a-InGaZnO4 obtained at a quenching rate of 3 K ps⁻¹, Zn atom (with a share of the trapped electrons; neighbours O at 1.93, 2.05 and 2.20 Å; nearest metal Ga at 2.39 Å; 4.01 Å from the defect) at interstitial H (charge -1; as a hydroxyl; nearest metals Ga at 2.4 Å, Zn at 2.5 Å, Zn at 2.6 Å, In at 2.7 Å and In at 2.8 Å) / HSE06 ΔSCF on r2SCAN geometries (remark: not checked against measurements; a learned potential made the glass; metals trap two of the electrons, and in HSE06 such forms are almost never as stable as charge +1; includes a lasting rearrangement of the glass; without the cell's charged background, about 0.2 eV higher per unit of positive charge) / core-level Zn 2p binding-energy shift (relative to its element's mean in the defect-free film): 0.07 eV